{"compound": "Hf2GeSiO8", "space_group": "I-4m2", "system": "Ta at the Ge position (TaGe), sublattice concentration 1/4", "method": "GGA-PBE", "total spin magnetic moment of the cell [μB]": 1, "largest atomic spin magnetic moment [μB]": 0.584}
{"compound": "monoclinic ZrO2", "space_group": "P21/c", "system": "Nb substituting for Zr, 12.5% Nb", "method": "mBJ", "total spin magnetic moment of the cell [μB]": 1, "largest atomic spin magnetic moment [μB]": 0.881}
{"compound": "GaAlN2", "space_group": "C222", "system": "Pb at the Al position (PbAl), -0.5% biaxial strain in the (110) plane (cubic {100}), 1 in 8 substituted", "method": "r²SCAN", "total spin magnetic moment of the cell [μB]": 0.936, "largest atomic spin magnetic moment [μB]": 0.145}
{"compound": "La4Y2O9", "space_group": "P-1", "system": "neutral Y vacancy, 30-atom cell", "method": "SCAN", "total spin magnetic moment of the cell [μB]": 3, "largest atomic spin magnetic moment [μB]": 0.538}